Relaxed structures from a DFT study of one Y atom on free-standing monolayer 1T-PtSe2 with two Se vacancies, one in each face and as close as they can be

They can include metastable forms and reference structures, such as a clean host or a free molecule. Learned potentials proposed many of the starting structures, and made any amorphous part.

A slab (Pt16Se30Y, net moment 1 μB), relaxed in r2SCAN+rVV10:
47
Lattice="14.737 0 0 -7.3685 12.7626 0 0 0 17" pbc="T T F"
Se 4.841 2.805 6.927
Se 0.856 2.455 7.014
Se -2.775 9.043 7.02
Se 0.903 9.028 7.004
Se 8.254 9.054 7.026
Se -0.923 12.244 7.036
Se -4.694 12.27 7.042
Se 12.044 2.609 7.131
Se 8.334 2.678 7.084
Se -0.922 5.793 7.107
Se 2.734 5.758 7.057
Se 10.175 5.814 7.091
Se 6.444 5.882 7.104
Se 4.64 9.109 7.062
Se 2.795 12.252 7.055
Pt 13.681 0.805 7.793
Pt 2.808 1.571 8.316
Pt 2.756 7.957 8.325
Pt 10.105 8.015 8.344
Pt -2.809 11.182 8.32
Pt 0.923 11.163 8.343
Pt 6.471 1.607 8.375
Pt 10.146 1.612 8.412
Pt 0.888 4.723 8.436
Pt 4.628 4.797 8.403
Pt 8.299 4.808 8.406
Pt -0.933 7.972 8.357
Pt 6.461 8.049 8.414
Pt 4.594 11.187 8.446
Pt -6.565 11.437 8.42
Pt -2.743 4.768 8.477
Se 4.594 0.542 9.641
Se 12.086 0.54 9.636
Se -4.681 10.174 9.625
Se 8.298 0.506 9.711
Y 0.451 1.618 9.744
Se 6.463 3.732 9.723
Se 0.934 6.894 9.656
Se -2.801 6.967 9.696
Se 4.59 6.952 9.713
Se 8.295 6.957 9.714
Se -0.938 10.104 9.663
Se 2.729 10.056 9.652
Se 6.468 10.234 9.717
Se 2.759 3.65 9.755
Se 10.121 3.722 9.757
Se -0.91 4.063 10.073

A slab (Pt16Se30Y, net moment 1 μB), relaxed in r2SCAN+rVV10:
47
Lattice="14.737 0 0 -7.3685 12.7626 0 0 0 17" pbc="T T F"
Se -4.609 12.266 6.917
Se -2.742 9.035 6.959
Se 0.941 9.066 6.998
Se 8.254 9.137 7.027
Se -0.886 12.264 7.026
Se 0.797 2.462 7.05
Se 4.642 2.716 7.053
Se 8.346 2.666 7.129
Se -0.908 5.793 7.072
Se 2.729 5.765 7.064
Se 10.158 5.782 7.058
Se 6.419 5.89 7.119
Se 4.677 9.207 7.061
Se 2.827 12.311 7.121
Se 12.028 2.493 7.153
Pt 13.752 0.535 7.411
Pt 2.706 1.501 8.319
Pt -4.614 8.005 8.282
Pt -0.909 7.98 8.32
Pt 2.795 8.002 8.299
Pt -2.77 11.175 8.269
Pt -6.443 11.39 8.271
Pt 6.439 1.606 8.392
Pt 0.882 4.738 8.441
Pt -2.739 4.753 8.431
Pt 4.583 4.779 8.436
Pt 8.287 4.811 8.418
Pt 6.475 8.094 8.405
Pt 0.956 11.191 8.354
Pt 4.682 11.329 8.434
Pt 10.155 1.612 8.516
Se 4.548 0.507 9.634
Y -0.199 1.495 9.605
Se 0.967 6.949 9.635
Se -2.794 6.956 9.623
Se -0.923 10.104 9.635
Se -4.621 10.154 9.564
Se 8.257 0.525 9.743
Se 2.708 3.604 9.742
Se 6.443 3.734 9.744
Se 4.608 6.973 9.688
Se 8.312 6.979 9.688
Se 2.759 10.08 9.675
Se 6.546 10.316 9.67
Se 10.132 3.768 9.778
Se 11.813 0.458 10.065
Se -0.943 4.124 10.082

A slab (Pt16Se30Y, net moment 1 μB), relaxed in r2SCAN+rVV10:
47
Lattice="14.737 0 0 -7.3685 12.7626 0 0 0 17" pbc="T T F"
Se 1.097 2.756 6.939
Se 11.76 2.82 6.936
Se 4.665 2.725 7.113
Se -0.926 5.895 7.127
Se 2.762 5.871 7.112
Se 6.452 5.909 7.144
Se 10.131 5.891 7.142
Se -2.768 9.079 7.12
Se 0.928 9.087 7.126
Pt 6.436 12.19 7.099
Se -4.671 12.258 7.122
Se -0.914 12.282 7.129
Se 8.303 2.695 7.155
Se 4.65 9.141 7.169
Se 8.273 9.104 7.181
Se 2.83 12.274 7.186
Pt 2.78 1.627 8.362
Pt 0.919 4.821 8.436
Pt 2.77 8.012 8.439
Pt -2.777 11.211 8.428
Pt 6.445 1.636 8.472
Pt 10.136 1.64 8.499
Y 13.717 1.74 8.482
Pt -2.77 4.846 8.466
Pt 4.603 4.813 8.453
Pt 8.289 4.831 8.469
Pt -4.61 8.026 8.46
Pt -0.919 8.024 8.451
Pt 6.465 8.042 8.497
Pt -6.436 11.192 8.492
Pt 0.935 11.211 8.46
Pt 4.598 11.195 8.583
Se 2.74 3.707 9.745
Se 4.538 0.566 9.757
Se 8.294 0.572 9.797
Se 6.446 3.766 9.801
Se 10.129 3.779 9.801
Se 0.925 6.947 9.763
Se 4.602 6.949 9.774
Se -2.76 6.966 9.781
Se 8.301 6.953 9.81
Se 2.708 10.095 9.823
Se -4.573 10.161 9.804
Se -0.927 10.154 9.772
Se 6.481 10.181 9.853
Se -0.915 4.068 10.019
Se 11.771 0.448 10.064

A slab (Pt16Se30Y, net moment 1 μB), relaxed in r2SCAN+rVV10:
47
Lattice="14.737 0 0 -7.3685 12.7626 0 0 0 17" pbc="T T F"
Se 8.177 8.929 6.645
Se 1.076 2.635 6.729
Se 4.719 2.716 6.71
Se 8.172 2.72 6.712
Se 11.875 2.858 6.68
Se 6.36 5.831 6.711
Se -0.942 5.899 6.824
Se 2.73 5.869 6.825
Se 10.095 5.956 6.783
Se -2.736 9.101 6.857
Se 0.952 9.075 6.87
Se 4.603 9.169 6.905
Se -4.599 12.151 6.918
Se -0.854 12.237 6.869
Se 2.986 12.207 7.011
Pt 10.061 1.691 7.969
Pt 8.236 4.832 8.048
Pt 6.455 1.622 8.146
Pt 0.883 4.746 8.109
Pt 4.565 4.765 8.114
Pt -2.823 4.919 8.139
Pt 6.42 7.936 8.104
Pt -4.653 8.08 8.131
Pt 2.808 1.556 8.178
Pt -0.903 8.01 8.176
Pt 2.77 7.999 8.192
Pt 8.489 10.787 8.243
Pt -2.683 11.184 8.233
Pt 1.007 11.195 8.208
Y 0.117 0.534 8.427
Pt 4.747 11.133 8.497
Pt 12.565 1.841 8.785
Se 8.381 0.608 9.45
Se 2.733 3.679 9.449
Se 6.437 3.76 9.428
Se 10.05 3.777 9.392
Se 8.264 6.921 9.416
Se 4.625 0.559 9.532
Se -0.979 3.848 9.538
Se 0.907 6.865 9.476
Se 4.601 6.879 9.47
Se -2.8 7.014 9.485
Se -0.838 10.121 9.534
Se 6.609 9.933 9.582
Se 2.75 10.076 9.597
Se -4.394 10.105 9.687
Se 12.59 0.029 10.355

A slab (Pt16Se30Y, net moment 1 μB), relaxed in r2SCAN+rVV10:
47
Lattice="14.737 0 0 -7.3685 12.7626 0 0 0 17" pbc="T T F"
Se 1.007 2.689 6.831
Se 11.857 2.71 6.842
Se 4.646 2.651 6.913
Se -0.903 5.843 6.927
Se 2.802 5.813 6.872
Se 6.484 5.823 6.922
Se 10.144 5.837 6.937
Se -2.764 9.038 6.892
Se 0.945 9.035 6.884
Se 8.256 9.036 6.918
Se 4.699 9.096 6.938
Se -4.721 12.206 6.917
Se -0.908 12.223 6.902
Se 8.347 2.629 6.958
Se 2.882 12.201 6.975
Y 13.765 0.931 7.874
Pt 2.772 1.578 8.163
Pt 6.454 1.577 8.246
Pt 4.625 4.749 8.235
Pt 0.953 4.793 8.237
Pt -4.611 7.996 8.233
Pt -0.906 7.986 8.224
Pt 2.799 7.969 8.192
Pt -2.793 11.168 8.2
Pt 0.959 11.153 8.224
Pt 10.163 1.543 8.331
Pt -2.728 4.802 8.286
Pt 8.323 4.761 8.271
Pt 6.484 7.961 8.271
Pt 8.247 11.119 8.288
Pt 4.691 11.111 8.368
Se 4.541 0.517 9.532
Se 2.762 3.659 9.54
Se -2.762 6.941 9.547
Se 0.958 6.918 9.526
Se 4.614 6.887 9.545
Se -0.92 10.114 9.543
Se 8.281 0.501 9.581
Se 6.467 3.697 9.588
Se 10.176 3.701 9.61
Se 8.322 6.896 9.593
Se 2.682 10.017 9.603
Se -4.546 10.117 9.599
Se 6.507 10.086 9.647
Se -0.836 4.175 9.871
Se 11.65 0.228 9.991
Pt 13.307 1.927 10.17

A slab (Pt16Se30Y, net moment 1 μB), relaxed in r2SCAN+rVV10:
47
Lattice="14.737 0 0 -7.3685 12.7626 0 0 0 17" pbc="T T F"
Se 4.825 2.812 6.998
Se 11.753 2.764 7.022
Se 8.248 8.836 7.018
Se -0.94 5.845 7.135
Se 2.751 5.86 7.148
Se -2.798 9.064 7.133
Se 0.915 9.063 7.111
Se -0.94 12.254 7.147
Se 0.842 2.568 7.196
Se 8.311 2.679 7.163
Se 6.453 5.895 7.162
Se 10.143 5.88 7.188
Se 4.637 9.123 7.186
Se -4.745 12.247 7.194
Se 2.829 12.257 7.188
Pt 2.812 1.648 8.4
Pt -0.936 7.994 8.437
Pt 6.449 1.628 8.468
Pt 10.123 1.61 8.518
Pt 0.897 4.774 8.454
Pt 4.611 4.811 8.469
Pt 8.29 4.812 8.478
Pt 11.963 4.784 8.482
Pt 2.761 8.01 8.454
Pt 6.434 8.002 8.515
Pt 10.101 8.006 8.479
Pt -2.807 11.19 8.453
Pt 0.926 11.188 8.454
Pt 13.739 1.573 8.563
Pt 8.21 11.15 8.56
Pt 4.623 11.203 8.575
Se 8.271 0.527 9.825
Se 4.566 0.552 9.787
Se -0.916 3.717 9.803
Se 2.74 3.716 9.787
Se 6.445 3.747 9.797
Se 10.121 3.743 9.824
Se -2.75 6.948 9.815
Se 0.9 6.929 9.765
Se 4.57 6.94 9.824
Se 8.279 6.934 9.821
Se -4.631 10.149 9.801
Se -0.941 10.117 9.764
Se 2.712 10.1 9.798
Se 11.963 0.538 9.875
Se 6.426 10.13 9.873
Y 0.967 0.582 10.002

A slab (Pt16Se30Y, net moment 1 μB), relaxed in r2SCAN+rVV10:
47
Lattice="14.737 0 0 -7.3685 12.7626 0 0 0 17" pbc="T T F"
Se 1.064 2.758 6.933
Se 11.629 2.872 6.918
Se -0.966 5.865 7.224
Se 4.623 2.644 7.326
Se 2.78 5.869 7.258
Se -2.837 9.047 7.315
Se 0.908 9.044 7.258
Se -4.843 12.246 7.33
Se 2.885 12.213 7.259
Se -0.98 12.251 7.314
Y 13.542 0.921 7.399
Se 8.229 2.631 7.367
Se 6.444 5.846 7.366
Se 10.105 5.891 7.379
Se 4.65 9.071 7.367
Se 8.249 9.075 7.439
Pt 0.89 4.769 8.485
Pt 2.58 1.605 8.565
Pt 10.187 1.598 8.56
Pt 11.985 4.74 8.57
Pt 4.563 4.761 8.647
Pt -0.947 7.985 8.585
Pt 2.753 7.983 8.61
Pt -2.884 11.195 8.597
Pt 0.933 11.177 8.567
Pt 6.403 1.574 8.703
Pt 8.275 4.771 8.682
Pt 6.439 7.981 8.733
Pt 10.107 7.991 8.72
Pt 4.708 11.164 8.68
Pt 8.088 11.27 8.729
Pt 0.028 1.115 9.594
Se -0.809 3.585 9.848
Se 4.418 0.548 9.94
Se 8.374 0.514 9.938
Se 12.2 0.535 9.948
Se 2.657 3.701 9.88
Se 10.169 3.676 9.929
Se -2.723 6.849 9.945
Se 0.882 6.861 9.873
Se -0.949 10.142 9.884
Se 2.69 10.094 9.948
Se 6.409 3.712 10.004
Se 4.554 6.894 9.975
Se 8.277 6.886 10.044
Se -4.675 10.176 9.976
Se 6.414 10.12 10.082
